First-principles data

Formula  Space group  Theory  Hill-averaged shear modulus G$_{H}$ [GPa]  Young's modulus (Voigt–Reuss–Hill average) [GPa]  C11 [GPa]  C12 [GPa]  C13 [GPa]  C33 [GPa]
HfNbCN  P3m1  MACE-MPA-0 (machine-learned potential)  154.7  389.5  521.9  180.8  136.8  479.2